{"formula": "β-Si3N4", "sg": "P63/m", "case": "(Si(N) + V(N)) complex, most favourable atomic arrangement for each defect charge", "xc": "HSE06", "remark": "the supercell may bias an open shell's anisotropy; its two charges lie on unlike sites or axes; not checked against measurements", "CTL (+1/0) referenced to the valence band edge, cell volume changed hydrostatically by -1.5% [eV]": 1.884, "CTL (+1/0) referenced to the valence band edge, cell volume changed hydrostatically by +1.5% [eV]": 1.820, "(+1/0) charge transition level above the VBM at -2% biaxial strain in the (001) plane [eV]": 1.554, "(+1/0) charge transition level above the VBM at +2% biaxial strain in the (001) plane [eV]": 2.158, "(+1/0) charge transition level above the VBM at -1% strain under uniaxial stress along [100], most favorable defect orientation [eV]": 1.672, "(+1/0) charge transition level above the VBM at +1% strain under uniaxial stress along [100], most favorable defect orientation [eV]": 1.669}